DFT results

## monoclinic Zn2GaSbN4 (Pc)
r²SCAN+rVV10 results
volume per atom: 12.3 Å³ per atom

## tetragonal FeCr2O4 (I41/amd)
r²SCAN+U results
shear modulus of elasticity: 71 GPa
Young's modulus: 190 GPa
experimental value: FeCr2O4 (chromite, spinel, Fd-3m): shear modulus = 104.9 GPa (single crystal, 298 K)

## hexagonal Ca3CSe (P63mc)
DFT-r2SCAN results
magnetic moment per atom: 0.00 μ_B/atom

## hexagonal SrW4Ge (P-6m2)
DFT-r2SCAN results
magnetic moment per atom: 0.00 μ_B/atom

## monoclinic Sr2In3N2 (C2/m)
DFT-r2SCAN results
volume per atom: 22.1 Å³ per atom

## rhombohedral Ca2Mg4NiSe7 (R-3m)
DFT-HSE06 results
computed bandgap: 2.24 eV

## cubic Fe8CoRuRh6 (Pm-3m)
DFT-r2SCAN results
shear modulus of elasticity: 101 GPa
Young's modulus: 261 GPa

## orthorhombic AlCr2TiN4 (Imma)
DFT-r2SCAN results
density: 5.48 g/cm³
ΔE vs. competing phases: 111 meV atom⁻¹
cohesive energy: 5.51 eV atom⁻¹
DOS at the Fermi level: 0.13 per eV per atom